* monoclinic SrCa₃Au₄As₄ (C2/m): DFT-r2SCAN (remark: doubtful: the cell and its end members may not have kept one structure) energy of mixing from SrAuAs and CaAuAs in the P63/mmc structure 4.025 meV/atom